Computed values

## zinc-blende AlP (F-43m), Pt on Al's site
r²SCAN results
remark: this charge state isn't settled
minimum Pt–P interatomic distance in charge state +1: 2.32 angstrom
displacement of Pt from the lattice site in charge state +1: 0.18 angstrom
minimum Pt–P interatomic distance in charge state 0: 2.35 angstrom
displacement of Pt from the lattice site in charge state 0: 0.14 angstrom
minimum Pt–P interatomic distance in charge state -1: 2.34 angstrom
displacement of Pt from the lattice site in charge state -1: 0.17 angstrom